Simulation summary

DFT (r2SCAN) gives Si on Y's site next to a vacancy of O in cubic Y2O3 in Ia-3 (charge -1, C1 symmetry, atom: the defect's Si, with 2 O and 2 Y as neighbours) an on-site force constant along the stiffest axis (all other atoms fixed) of 23.5 eV/Å², an intermediate principal value of the onsite force-constant tensor Φii (all other atoms clamped) of 18.8 eV/Å² and an on-site force constant along the softest direction (all other atoms fixed) of 9.06 eV/Å².

DFT (r2SCAN) predicts that the complex formed by a boron substitutional on silicon and a boron substitutional on silicon (BSi–BSi) in 4H-SiC (4H polytype, charge 0, C1 symmetry, atom: the defect's B with the shorter distance to its nearest C, with 4 C as neighbours) has an on-site force constant along the stiffest axis (all other atoms fixed) of 24.2 eV/Å², an intermediate principal value of the onsite force-constant tensor Φii (all other atoms clamped) of 17.5 eV/Å² and an on-site force constant along the softest direction (all other atoms fixed) of 8.00 eV/Å².

DFT (r2SCAN) gives a nitrogen interstitial defect (N_i) in ZB GaAs (charge -1, Cs symmetry, atom: the defect's N, with 1 As and 2 Ga as neighbours) an on-site force constant along the stiffest axis (all other atoms fixed) of 30.7 eV/Å², an intermediate principal value of the onsite force-constant tensor Φii (all other atoms clamped) of 17.8 eV/Å² and an on-site force constant along the softest direction (all other atoms fixed) of 1.00 eV/Å².